Simulation summary

CHCO(a) → CH(a) + CO(a) on the molybdenum (111) surface by optB88-vdW//rev-vdW-DF2 (remark: not checked against measurements) → reaction energy (each species adsorbed separately) 0.22 eV
amorphous SiO2 with 4.1 OH groups per square nanometer, reaction O-H* + O-Hf(NEtMe)3* → (O)2Hf(NEtMe)2* + HNEtMe (later ligand exchange; following O-H* + Hf(NEtMe)4 → O-Hf(NEtMe)3* + HNEtMe; the grafted Hf is bonded to one O of the surface), surface cell area 1.45 nm² by r²SCAN+rVV10 (remark: not checked against measurements; may be largely strain; one patch of a glass that a learned potential made) → reaction energy (to the separated products) -0.06 eV, reaction energy (to the adsorbed products, before desorption) -0.68 eV, desorption energy of the gaseous product 0.62 eV
0.25 ML O(hcp)/Ru(0001) in the (2×2) phase, reaction ZnEt2 → ZnEt* + Et* (dissociative adsorption), surface cell area 1.01 nm² by RPBE//r²SCAN+rVV10 (remark: not checked against measurements) → reaction energy (from the separated reactants to the product) -0.43 eV, reaction energy (from the separated reactants to the product, at the best site found) -0.31 eV
reaction of adsorbed SiCl with adsorbed H to form adsorbed HCl and adsorbed Si on tungsten (110) by optB88-vdW//rev-vdW-DF2 (remark: not checked against measurements) → reaction energy (each species adsorbed separately) 1.67 eV